First-principles data

formula, space group, theory, remark, mixing energy relative to BaSnO₃ and BaZrO₃ in the Pm3̄m structure [meV per atom]
Ba2ZrSnO6, Fm-3m, DFT-r2SCAN, doubtful: the cell and its end members may not have kept one structure, -25.26